Simulation summary

## TiCpCl3 dechlorination (TiCpCl3* + AlCl2* → TiCpCl2* + AlCl3*) on the Al termination of γ-TiAl(110)
optB88-vdW//rev-vdW-DF2 results
remark: this method puts whole depositions too far uphill
reaction energy with each species adsorbed separately: -0.93 eV